LiNiVO4 in P4122, (100) surface, on: anion
functional: r2SCAN+U
ΔE_H* (anion site): -0.36 eV

ilmenite CdO3Ti in #148, (0001) surface
functional: DFT-r2SCAN
ΔE_H* (anion site): 0.38 eV

CaLaMnNbO6 in Pc, (010) surface
functional: r2SCAN+U
ΔE_H* (anion site): 0.53 eV

CuNi9O10 in P-1, (120) surface
functional: r2SCAN+U
ΔE_H* (anion site): 0.01 eV

monoclinic CoO2 in #12, (10-1) surface
functional: r2SCAN+U
ΔE_H* (anion site): -2.60 eV

orthorhombic CrMgO4V in #74, (110) surface
functional: r2SCAN+U
ΔE_H* (anion site): -0.32 eV

Mo2O3 in R-3c, (11-20) surface, on: anion
functional: r2SCAN+U
ΔE_H* (anion site): -0.56 eV

rhombohedral Ca2Hf7O16 in #148, (11-23) surface
functional: DFT-r2SCAN
ΔE_H* (anion site): 1.10 eV

rhombohedral Ca2LuO6Sb in #148, (01-12) surface
functional: DFT-r2SCAN
ΔE_H* (anion site): -0.56 eV

rock-salt MgO, (100) surface, on: anion
functional: DFT-r2SCAN
ΔE_H* (anion site): 2.12 eV

ilmenite-type MnGeO3 in R-3, (0001) surface
functional: r2SCAN+U
ΔE_H* (anion site): 1.32 eV

Na3MoO4 in Pmn21, (010) surface
functional: r2SCAN+U
ΔE_H* (anion site): 0.56 eV

manganochromite (Cr2MnO4), (100) surface
functional: r2SCAN+U
ΔE_H* (anion site): 0.26 eV

monoclinic AlNbO4 in #12, (001) surface
functional: DFT-r2SCAN
ΔE_H* (anion site): 0.65 eV

orthorhombic Ca2O4Pb in #55, (111) surface
functional: DFT-r2SCAN
ΔE_H* (anion site): -1.13 eV

tetragonal As2NiO4 in #135, (110) surface
functional: r2SCAN+U
ΔE_H* (anion site): 0.82 eV